Calculated properties

An H atom (neighbours In at 1.78 Å (which has 4 O), Zn at 1.89 Å (3 O); nearest O at 2.44 and 2.50 Å) at an O vacancy holding one H (charge 0; as H on metal; the missing O was bonded to 2 In, 1 Ga and 1 Zn; nearest metals In at 1.9 Å, Zn at 2.0 Å, Ga at 2.6 Å, In at 2.6 Å and Zn at 3.0 Å) in amorphous 1:3:6 indium-gallium-zinc oxide was studied in LAK on r2SCAN geometries (remark: not checked against measurements; a learned potential made the glass; this form is never the stable one in HSE06), where its isotropic ¹H HFCC equals 14.7 MHz, its principal value of A(¹H) with the smallest magnitude equals 13.6 MHz, its middle eigenvalue of the ¹H hyperfine matrix (ordered by magnitude) equals 14.0 MHz and its largest-magnitude eigenvalue of the ¹H hyperfine matrix equals 16.4 MHz.
A silver substitutional in Si (charge -2, spin 1/2, about C1 symmetry, nucleus: Si with 4 Si at 2.36 to 2.37 Å, 3.85 Å from the atom with the most spin) was studied in DD-PBE0 on HSE06 geometries, where its integrated spin magnetization in the atom's Voronoi volume equals 0.033 electrons.
YHg (space group Pm-3m) (r2SCAN structure) was studied in LAK, where its average Fermi velocity equals 6.21 ×10⁵ m/s.
Within r2SCAN+rVV10, bis(ethylbenzene)molybdenum adsorbed on a full inhibitor layer of pyridine (bound by pyridine → C5H4N* + ½ H2; 4.6 per nm²), less one molecule per cell, on bare Mo(110) (1.54 nm² cell) is found to have a closest H···H contact between the adsorbed molecule and the inhibitor layer of 2.21 Å, a height of the precursor Mo atom above the topmost heavy atom of the undisturbed layer of 3.9 Å and a sum of the Bader net atomic charges over the adsorbed molecule of 0.00 e.
The reaction O-[C5H10F3Si]* + Ru(EtCp)2 → O-Ru(EtCp)* + [C5H10F3Si]EtCp (Ru(EtCp)2 = bis(ethylcyclopentadienyl)ruthenium) at a full inhibitor layer of (dimethylamino)dimethyl(3,3,3-trifluoropropyl)silane (bound by SiMe2(C2H4CF3)(NMe2) + H* → SiC5H10F3* + C2H7N; 0.7 per nm²) on amorphous SiO$_{2}$ with a methylated surface, used as a model of SiOCH, having 2.8 Si-CH$_{3}$ and 1.4 OH per square nanometer (simulation cell cross-section 1.45 nm²) was studied in r2SCAN+rVV10 (remark: not checked against measurements; one patch of a glass that a learned potential made; the slab may have a lower form), where its energy of the adsorbed products relative to the separated reactants equals 2.43 eV and its overall energy change of reaction from isolated reactants to isolated products equals 3.70 eV.
The (102) face of Rh2 Si1 (space group Pnma, no. 62) (outer planes as cut: Rh/Rh/Rh/Rh at depths of 0.0/0.2/0.3/0.5 Å, axes: 5.5 × 3.9 × 7.4 Å) was studied in rev-vdW-DF2 (remark: not checked against measurements), where its surface energy (at mid-range chemical potentials) equals 2.76 J/m^2, its surface energy (Si-poor limit) equals 2.61 J/m^2 and its surface energy (Si-rich limit) equals 2.91 J/m^2.
Within optB88-vdW//rev-vdW-DF2, the CH adsorbate on the Ni/Si-terminated NiSi(111) facet (remark: the same calculation in rev-vdW-DF2 missed its lab check) is found to have an energy of formation from CH$_{4}$(g) and H$_{2}$(g) of 0.96 eV.
an isolated slab with 6 metal-atom layers built from bulk P42/nmc HfO$_{2}$ in the (001) orientation (indexed with a = 3.6 Å, b = 3.6 Å, c = 5.2 Å, coverage of 2 H$_{2}$O per 25 Å² on each surface) was studied in one-shot HSE06 on r2SCAN+rVV10 orbitals and geometries (remark: the same calculation in r2SCAN+rVV10 missed its lab check; the film left that phase as it relaxed, and what it became depends on the search), where its E$_{ads}$ per H$_{2}$O on the clean slab (negative if exothermic) equals -1.364 eV.